DFT results

Within r²SCAN+SOC, delafossite AgInO2 in R-3m is found to have a calculated widest gap near the Fermi level of 0.716 eV and a calculated gap between filled and empty levels of 0.716 eV. Experimentally, AgInO2 (R-3m) has a band gap of 1.9 eV (α, delafossite). MgHg3S3Se in #160 was studied in B3LYP, where its calculated widest gap near the Fermi level equals 0.745 eV and its calculated gap between filled and empty levels equals 0.745 eV.